Computed values

Crystal	Space group	Case	Functional	Remark	Result
CuAu-ordered Ga<sub>2</sub>PAs	-	-	PBE	doubtful	orientationally averaged electronic relative permittivity ε<sub>r</sub>,∞ 12.87
Pd<sub>2</sub>Ge	P6<sub>3</sub>/mmc, No. 194	at 15 GPa	SevenNet-0 (machine-learned potential)	-	average volume per atom 14 Å^3/atom